At the hybrid DFT (HSE06) level, rhombohedral Cd5Mg2STe6 in R3m shows a computed VBM–CBM gap of 1.29 eV. According to r2SCAN0, Sr2CdO3 in Immm has a computed min. direct gap of 4.722 eV.